First-principles data

Q: What does DFT-r2SCAN give for cubic LiSr₂CuH₆ in Pm3̄m?
A: The wavenumber of the strongest IR band is 508 cm-1, the IR intensity of the strongest mode is 14073 km/mol per formula unit, the volume-normalized sum of all IR mode intensities is 191.70 km/mol per Å³, the IR intensity ratio I_max/ΣI is 68 % and the ω_max(Γ) without LO-TO splitting is 1255 cm-1.

Q: What does r2SCAN+rVV10 give for rhombohedral PbTeI₆ in R3?
A: The wavenumber of the strongest IR band is 141 cm-1, the IR intensity of the strongest mode is 466 km/mol per formula unit, the volume-normalized sum of all IR mode intensities is 3.66 km/mol per Å³, the IR intensity ratio I_max/ΣI is 38 % and the ω_max(Γ) without LO-TO splitting is 153 cm-1.

Q: What does DFT-PBEsol give for RaGaReN4 in I-4?
A: The wavenumber of the strongest IR band is 859 cm-1, the IR intensity of the strongest mode is 5772 km/mol per formula unit, the volume-normalized sum of all IR mode intensities is 76.22 km/mol per Å³, the IR intensity ratio I_max/ΣI is 59 % and the ω_max(Γ) without LO-TO splitting is 1057 cm-1.

Task: estimate the DFT-r2SCAN result for rhombohedral K₂TaNbO₆ in R3m (remark: with a line 96% as strong at 523 cm⁻¹).
Answer: wavenumber of the strongest IR band 156 cm-1

Q: What does DFT-r2SCAN give for monoclinic CsTaB₂O₆ in Cm?
A: The wavenumber of the strongest IR band is 1329 cm-1, the IR intensity of the strongest mode is 4269 km/mol per formula unit, the volume-normalized sum of all IR mode intensities is 100.41 km/mol per Å³, the IR intensity ratio I_max/ΣI is 29 % and the ω_max(Γ) without LO-TO splitting is 1379 cm-1.

Q: What does DFT-PBEsol give for cubic K₂Pb₂S₃ in I2₁3?
A: The wavenumber of the strongest IR band is 212 cm-1, the IR intensity of the strongest mode is 1312 km/mol per formula unit, the volume-normalized sum of all IR mode intensities is 12.18 km/mol per Å³, the IR intensity ratio I_max/ΣI is 51 % and the ω_max(Γ) without LO-TO splitting is 281 cm-1.

Task: estimate the DFT-r2SCAN result for CaNbO2N in Cc.
Answer: wavenumber of the strongest IR band 778 cm-1, IR intensity of the strongest mode 1541 km/mol per formula unit, volume-normalized sum of all IR mode intensities 120.80 km/mol per Å³, IR intensity ratio I_max/ΣI 20 % and ω_max(Γ) without LO-TO splitting 932 cm-1